First-principles data

| Crystal | Case | Functional | Remark | Formal-charge ionic polarization [μC/cm²] |
|---|---|---|---|---|
| perovskite PbTiO3:Zr (1 Zr_Ti per 8 f.u.) | stress-free, space group P4mm, pseudocubic axes a ≤ b ≤ c | r²SCAN+rVV10 | not checked against measurements; functionals give different forms of the perovskite cell; the cell is polar, so this may be a frozen ferroelectric's response; includes local shifts around the defects | 59.1 |
| (Dy, Ta) co-doped rutile TiO2 with 1 Dy and 1 Ta on Ti sites in 16 formula units | lowest arrangement found, stress-free, space group Cm, the ideal rutile cell's axes a ≤ b | DFT (LDA) | not checked against measurements; the rutile cell can't hold a distortion that may lower it; functionals disagree on how polar it is; the cell is polar, so this may be a frozen ferroelectric's response; undoped rutile TiO2 comes out much too soft; includes local shifts around the defects | 4.7 |